{"formula": "GaIn₂N₃", "sg": "No. 6", "xc": "GFN1-xTB (tight binding)", "bulk elastic modulus [GPa]": 84}
{"formula": "stannite-type CuGaS₄Zn₂", "case": "+0.75% uniaxial strain along [001]", "xc": "GGA-PBEsol", "mean transverse normal strain [%]": -0.283}